Simulation summary

We ran DD-PBE0 on HSE06 geometries on C incorporated on the Si sublattice neighboring Zr incorporated on the Si sublattice in low quartz (silica) (charge +1, spin 1/2, about C1 symmetry, nucleus: Zr with 4 O at 1.90 to 2.07 Å, part of the defect, 2.98 Å from the atom with the most spin) and found that its ⁹¹Zr nuclear quadrupole coupling constant (NQCC) is 31.7 MHz and its spin density integrated over the atom's Voronoi cell is -0.001 electrons. We ran DD-PBE0 on HSE06 geometries on Mg incorporated on the Hf sublattice neighboring Zr incorporated on the Hf sublattice in monoclinic hafnia (charge -1, spin 1/2, about C1 symmetry, nucleus: Zr with 7 O at 1.97 to 2.32 Å, part of the defect, 4.33 Å from the atom with the most spin) (remark: this charge is never the stable one) and found that its ⁹¹Zr nuclear quadrupole coupling constant (NQCC) is -24.5 MHz and its spin density integrated over the atom's Voronoi cell is 0.000 electrons.